DFT results

formula & space group & functional & incompressibility [GPa] \\
\hline
CaMg₅Bi₄ & P-3m1, trigonal & DFT (r2SCAN) & 40 \\
Co₂PtAl₃ & P4/mmm, tetragonal & DFT (PBEsol) & 198 \\
SrTiIrGa & F-43m, cubic & DFT (PBEsol) & 118 \\
Pd₆Cu₂AuZn₃ & Cmmm, orthorhombic & DFT (PBEsol) & 176 \\
ZnCd₂Al₂Te₆ & P1, triclinic & DFT (PBEsol) & 30 \\
HfVAl2 & P4/mmm & hybrid DFT (HSE06) & 130 \\
Sn₄CO & P2/m, monoclinic & hybrid DFT (HSE06) & 46 \\
MgAl₂GeN₄ & Pm, monoclinic & SevenNet-0 (machine-learned potential) & 175 \\
La₆BiAsO₁₂ & R-3, rhombohedral & SevenNet-l3i5 (machine-learned potential) & 104 \\
La₃LuN₂Se₂F₂ & Cm, monoclinic & DFT (PBEsol) & 63 \\
Mo2NbSi2 & P4/mbm & DFT (PBEsol) & 226 \\
AlSiO₃ & P-31m, trigonal & DFT (PBEsol) & 147 \\
SrAg₂P₄ & I4/mmm, tetragonal & PET-MAD-S 1.6 (machine-learned potential) & 61 \\
Zr₃RhAl₃Sn₂ & P-62m, hexagonal & PET-OMat-S (machine-learned potential) & 104 \\
Ti₂Ge₃C₅ & R3m, rhombohedral & DFT (PBEsol) & 177 \\
Sc₄NO₃ & Pm-3m, cubic & hybrid DFT (HSE06) & 203 \\
NbWTi₂C₄ & R3m, rhombohedral & DFT (PBEsol) & 308 \\
Ti₃Se₃S₂Te & P1, triclinic & rVV10 & 35 \\
Cu₂PtAl₃ & Cmmm, orthorhombic & DFT (PBEsol) & 151 \\
Sr₂PdCuAs₂ & P-6m2, hexagonal & hybrid DFT (HSE06) & 65 \\
Gd₆Ga₂CO & Fm-3m, cubic & DFT (r2SCAN) & 81 \\
Ir6Cu3Mg2Zn & Cmm2 & PET-OMAD-S (machine-learned potential) & 174 \\
Rb₂MgC₂O₆ & R-3m, rhombohedral & DFT (PBEsol) & 52 \\
CaPd2Ga3 & P6/mmm & DFT (PBEsol) & 103 \\